Calculated properties

When Ta4ZnB in P4/mcc is calculated with r2SCAN, the volume per atom is 15 Å^3/atom.

We ran r2SCAN+rVV10 on LaBr₂F in R3m, rhombohedral and found that its volume per atom is 27 Å^3/atom.

We ran r2SCAN on AgFeY₂C in P4/mmm, tetragonal and found that its volume per atom is 19 Å^3/atom.

We ran r2SCAN+rVV10 on CrSI in Pmmn, orthorhombic and found that its volume per atom is 26 Å^3/atom.

We ran r2SCAN on Cu₂Pt₈Ni in C2/m, monoclinic and found that its volume per atom is 14 Å^3/atom.

We ran r2SCAN on AlCr₃V in Cm, monoclinic and found that its volume per atom is 13 Å^3/atom.

When CdMnInCl5 in C2/c is calculated with r2SCAN+U+rVV10, the volume per atom is 27 Å^3/atom.

When C₁₈H₃BF₁₂ in Aea2, orthorhombic is calculated with r2SCAN+rVV10, the volume per atom is 11 Å^3/atom.

We ran r2SCAN+rVV10 on Yb₂TbPrS₆ in P2₁/m, monoclinic and found that its volume per atom is 23 Å^3/atom.

We ran r2SCAN on GaIn₂LiF₆ in Fm3̄m, cubic and found that its volume per atom is 14 Å^3/atom.

We ran r2SCAN on MnMgSe₂ in P4/mmm, tetragonal and found that its volume per atom is 20 Å^3/atom.

We ran r2SCAN on Nb₆GeSb in Pm3̄, cubic and found that its volume per atom is 18 Å^3/atom.